DFT results

| Compound | Symmetry | Case | Functional | Remark | N(E) within ~0.2 eV of E$_{F}$ [states/eV per atom] |
|---|---|---|---|---|---|
| PdIn$_{2}$ intermetallic | I4/mmm | (010) surface, film thickness 9.1 Å | DFT-r2SCAN | doubtful | 0.451 |